DFT results

formula  space group  functional  ε′(633 nm)  imaginary dielectric function ε2(633 nm)
Ca2Cu3ZnGe4  P-4m2  r2SCAN meta-GGA  -4.2  7.6
NpBeP  P6₃/mmc  r2SCAN meta-GGA  0.26  18
Mg₅PdCu₄  P4/mmm  r2SCAN meta-GGA  -17  15
Zr₃Zn₄Ga₂  C2/m  r2SCAN meta-GGA  4.5  20